{"compound": "(010) Ru3CoNi2 surface", "space_group": "Cm", "system": "3.9 Å film", "method": "BEEF-vdW", "remark": "doubtful: it includes the strain energy of another functional's geometry", "surface energy σ [J/m2]": 2.6}
{"compound": "(110) MgHN surface", "space_group": "Ama2", "system": "8.8 Å film", "method": "rev-vdW-DF2", "remark": "doubtful: it includes the strain energy of another functional's geometry", "surface energy σ [J/m2]": 1.2}
{"compound": "SmRh2B2C", "space_group": "I4/mmm", "method": "DFT (PBEsol)", "net magnetic moment μ [Bohr magnetons per atom]": 0.9}
{"compound": "(110) CoV surface", "space_group": "Pm-3m", "system": "6.1 Å film", "method": "DFT (PBEsol)", "net magnetic moment μ [Bohr magnetons per atom]": 0.4}
{"compound": "(010) Mn2Fe3Al3 surface", "space_group": "Immm", "system": "3.9 Å film", "method": "DFT (r2SCAN)", "net magnetic moment μ [Bohr magnetons per atom]": 1.2}
{"compound": "CaInCl3", "space_group": "Cmcm", "system": "Hg atom occupying an In lattice site (Hg_In), 1 in 6", "method": "DFT (r2SCAN)", "total spin moment ms of the cell [Bohr magnetons]": 1, "max. atomic spin moment ms [Bohr magnetons]": 0.481}
{"compound": "(100) CuZn8 surface", "space_group": "I4/mmm", "system": "8.0 Å film", "method": "hybrid DFT (HSE06)", "calculated energy gap [eV]": 0.0}
{"compound": "(11-20) Ba3SnN surface", "space_group": "P63/mmc", "system": "11.3 Å film", "method": "DFT (r2SCAN)", "mean density of states in a window of roughly ±0.2 eV centred on EF [states/eV per atom]": 0.840}
{"compound": "(11-20) TiCoSi4 surface", "space_group": "R-3m", "system": "9.0 Å film", "method": "hybrid DFT (HSE06)", "remark": "doubtful: it includes the strain energy of another functional's geometry", "surface energy σ [J/m2]": 1.9}
{"compound": "InAlBSb3", "space_group": "Cm", "method": "DFT (r2SCAN)", "smallest interatomic separation [angstrom]": 2.292}
{"compound": "Cu3VSeS3", "space_group": "R3m", "method": "DFT (PBEsol)", "mean atomic volume [Å3/atom]": 19}
{"compound": "Ba2RuN2", "space_group": "I4/mmm", "method": "hybrid DFT (HSE06)", "calculated largest eigenvalue gap in the neighborhood of the Fermi level [eV]": 0.254, "calculated ε(lowest unoccupied) − ε(highest occupied) [eV]": 0.254}